Calculated properties

r2SCAN gives tetragonal In2Sr3F12 (space group P4/mbm, #127) a basal-plane hole effective mass of 40 m₀ and a c-axis hole effective mass of 14 m₀. r2SCAN gives orthorhombic TiCa5N4F2 (space group Amm2, #38) a m*_h,a of 3.0 m₀, a c-axis hole effective mass of 4.8 m₀ and a hole eff. mass (b direction) of 8.7 m₀.